PtSn2S4Se2, 2D sheet, +0.8% in-plane biaxial strain by HSE06@PBE => calculated bandgap 2.17 eV
AgTa (Cmmm) by DFT (r2SCAN) => mass per unit volume 13.69 g/cc, average distance from each atom to its closest neighbor 2.740 Å, unit-cell edge length a 3.184 Å, length of lattice vector b 4.460 Å, cell parameter along the c axis 4.934 Å, average distance from the Ta site to its 14 nearest neighbors 3.027 Å
AlGa2Sb3 (P3m1) by SevenNet-0 (machine-learned potential) => C44 15.42 GPa, Voigt-Reuss-Hill Poisson ratio ν_VRH 0.332, empirical-model Hv 2.506 GPa, longitudinal sound velocity v_l (polycrystalline) 3.678 km s⁻¹, transverse acoustic velocity v_T in polycrystalline form 1.844 km s⁻¹, Debye temperature (elastic) 197.8 K
NiLiCaP2 (I-4m2) by BLYP => minimum optical phonon frequency ω_min at the Γ point (imaginary modes negative) 140.4 1/cm